Computed values

Q: What does DFT (PBEsol) give for tetragonal perovskite strontium hafnate?
A: The min. optical phonon freq. at Γ (imag. as negative) is -79.73 cm⁻¹, the average high-frequency dielectric constant is 4.485, the n$_{avg}$ (long-wavelength limit, mean over directions) is 2.118 and the birefringence Δn (n$_e$ − n$_o$) is 0.034.

Task: estimate the PET-OMat-S (machine-learned potential) result for LiNbO3-type magnesium metasilicate.
Answer: min. optical phonon freq. at Γ (imag. as negative) 260.2 cm⁻¹, orientation-averaged phonon thermal conductivity at 300 K 15.23 W/m·K, κ$_L$ (⊥ c, 300 K) 15.63 W/m·K, lattice thermal conductivity κ$_L$ along c at 300 K 14.41 W/m·K and average lattice thermal conductivity of the isotopically pure crystal at 300 K 15.42 W/m·K
As measured, MgSiO3 (enstatite, Pbca) has a thermal conductivity of 4.47 W/(m K) (293 K) and a thermal conductivity of 4.34 W/(m K) (293 K).

Q: What does DFT (PBEsol) give for Sr$_4$HfPbO$_8$ (No. 10) (+6.75% shear, axes [001] and [010])?
A: The min. optical phonon freq. at Γ (imag. as negative) is 29.91 cm⁻¹, the average high-frequency dielectric constant is 4.372 and the n$_{avg}$ (long-wavelength limit, mean over directions) is 2.091.

Task: estimate the r2SCAN meta-GGA result for ScY$_3$Ga$_2$N$_6$ (No. 156) (at the lattice parameters of ScIn$_3$Ga$_2$N$_6$).
Answer: min. optical phonon freq. at Γ (imag. as negative) 26.96 cm⁻¹

Q: What does PET-MAD-S 1.6 (machine-learned potential) give for Ra2Cu4AsP3 (Amm2)?
A: The min. optical phonon freq. at Γ (imag. as negative) is 28.14 cm⁻¹.

Task: estimate the SevenNet-0+D3(BJ) (machine-learned potential) result for ThOHF (No. 166).
Answer: min. optical phonon freq. at Γ (imag. as negative) 63.97 cm⁻¹

Q: What does PET-OMat-S (machine-learned potential) give for SrCaSb$_4$ (No. 2)?
A: The min. optical phonon freq. at Γ (imag. as negative) is 34.07 cm⁻¹.

Q: What does r2SCAN meta-GGA give for Y2RuNi3 (R-3m)?
A: The min. optical phonon freq. at Γ (imag. as negative) is 106.5 cm⁻¹.

Q: What does r2SCAN meta-GGA give for Cd$_6$Te$_5$Se (No. 8) (+0.75% equibiaxial strain in (010))?
A: The min. optical phonon freq. at Γ (imag. as negative) is 26.91 cm⁻¹.

Task: estimate the HSE06 hybrid DFT result for NbZn2Ga (P4/mmm) (-2.25% uniaxial strain along [100], other dimensions held).
Answer: min. optical phonon freq. at Γ (imag. as negative) 156.8 cm⁻¹

Q: What does HISS give for LaScNi2Sn2 (P-3m1)?
A: The min. optical phonon freq. at Γ (imag. as negative) is 94.48 cm⁻¹.

Task: estimate the HSE06 hybrid DFT result for MoIr$_2$Al (No. 123) (at the lattice parameters of MoNi$_2$Al).
Answer: min. optical phonon freq. at Γ (imag. as negative) 143.0 cm⁻¹

Q: What does HSE06 hybrid DFT give for wurtzite magnesium telluride (No. 186) (uniaxial strain ∥ [11$\bar{2}$0]: -1%)?
A: The min. optical phonon freq. at Γ (imag. as negative) is 40.72 cm⁻¹.

Q: What does r2SCAN meta-GGA give for MnIr$_2$Al (No. 225) (at the lattice parameters of MnCo$_2$Al)?
A: The min. optical phonon freq. at Γ (imag. as negative) is 226.2 cm⁻¹.

Task: estimate the r2SCAN meta-GGA result for CdZn$_5$S$_4$Se$_2$ (No. 156) (+6.75% shear, axes [0001] and [11$\bar{2}$0]).
Answer: min. optical phonon freq. at Γ (imag. as negative) 29.93 cm⁻¹, average high-frequency dielectric constant 5.798 and n$_{avg}$ (long-wavelength limit, mean over directions) 2.408

Task: estimate the DFT (PBEsol) result for BeZn2Te3 (Imm2).
Answer: min. optical phonon freq. at Γ (imag. as negative) 55.78 cm⁻¹

Task: estimate the r2SCAN meta-GGA result for Sr$_3$Sc$_2$O$_5$Se (No. 123).
Answer: min. optical phonon freq. at Γ (imag. as negative) 28.68 cm⁻¹, average high-frequency dielectric constant 4.357 and n$_{avg}$ (long-wavelength limit, mean over directions) 2.087

Task: estimate the DFT (PBEsol) result for ScAl$_2$Si$_2$ (No. 164).
Answer: min. optical phonon freq. at Γ (imag. as negative) 158.7 cm⁻¹, 300 K lattice-scattering resistivity in the basal plane 10.73 μΩ·cm, phonon contribution to the c-axis resistivity at 300 K 126.2 μΩ·cm, electron-phonon interaction constant lambda 0.256 and electronic mean free path at T = 300 K 10.96 nm

Q: What does DFT (PBEsol) give for cubic double perovskite strontium aluminum niobate (uniaxial strain ∥ [110]: +1.6%)?
A: The min. optical phonon freq. at Γ (imag. as negative) is -60.98 cm⁻¹, the average high-frequency dielectric constant is 4.640 and the n$_{avg}$ (long-wavelength limit, mean over directions) is 2.154.

Task: estimate the SevenNet-0 (machine-learned potential) result for Nb$_2$PdC (No. 166).
Answer: min. optical phonon freq. at Γ (imag. as negative) 92.97 cm⁻¹

Q: What does r2SCAN meta-GGA give for Fe$_2$Ni$_3$Au (No. 123) (at the lattice parameters of Fe$_2$Ni$_3$Cu)?
A: The min. optical phonon freq. at Γ (imag. as negative) is 83.29 cm⁻¹.

Q: What does r2SCAN meta-GGA give for Sn$_7$Ge$_9$ (No. 156)?
A: The min. optical phonon freq. at Γ (imag. as negative) is 23.93 cm⁻¹.

Task: estimate the r2SCAN meta-GGA result for Ga$_5$Al$_2$PAs$_6$ (No. 160).
Answer: min. optical phonon freq. at Γ (imag. as negative) 37.50 cm⁻¹

Task: estimate the HSE12s result for LaZn$_2$Sb (No. 123).
Answer: min. optical phonon freq. at Γ (imag. as negative) 29.10 cm⁻¹

Task: estimate the DFT-LDA result for Ba1 Br6 Ir1 (R-3m).
Answer: min. optical phonon freq. at Γ (imag. as negative) -47.91 cm⁻¹

Q: What does PET-OMat-S (machine-learned potential) give for Fe$_2$Pt$_3$Ni (No. 12)?
A: The min. optical phonon freq. at Γ (imag. as negative) is 96.70 cm⁻¹.

Q: What does r2SCAN meta-GGA give for Cs$_2$CaCd$_2$S$_4$ (No. 12) (+2.4% [100] uniaxial strain, lateral dimensions fixed)?
A: The min. optical phonon freq. at Γ (imag. as negative) is 38.89 cm⁻¹, the average high-frequency dielectric constant is 4.193 and the n$_{avg}$ (long-wavelength limit, mean over directions) is 2.048.

Task: estimate the HSE06 hybrid DFT result for HfTaNb2Ge2 (I4mm).
Answer: min. optical phonon freq. at Γ (imag. as negative) 81.79 cm⁻¹

Task: estimate the PET-OMAD-S (machine-learned potential) result for CSi$_3$ (No. 160).
Answer: min. optical phonon freq. at Γ (imag. as negative) -46.96 cm⁻¹

Q: What does PET-OMAD-S+D3(BJ) (machine-learned potential) give for Al$_3$BN$_2$P$_2$ (No. 115)?
A: The min. optical phonon freq. at Γ (imag. as negative) is 155.8 cm⁻¹, the orientation-averaged phonon thermal conductivity at 300 K is 106.7 W/m·K, the κ$_L$ (⊥ c, 300 K) is 120.6 W/m·K, the lattice thermal conductivity κ$_L$ along c at 300 K is 79.01 W/m·K and the average lattice thermal conductivity of the isotopically pure crystal at 300 K is 107.7 W/m·K.

Task: estimate the DFT (PBEsol) result for Mg$_5$ZnO$_6$ (No. 123).
Answer: min. optical phonon freq. at Γ (imag. as negative) 120.8 cm⁻¹, orientation-averaged phonon thermal conductivity at 300 K 20.45 W/m·K, κ$_L$ (⊥ c, 300 K) 23.77 W/m·K, lattice thermal conductivity κ$_L$ along c at 300 K 13.82 W/m·K and average lattice thermal conductivity of the isotopically pure crystal at 300 K 21.46 W/m·K

Task: estimate the HISS result for Mg2Hg2SSe3 (P3m1) (-3% biaxial strain in the (10-10) plane).
Answer: min. optical phonon freq. at Γ (imag. as negative) 20.13 cm⁻¹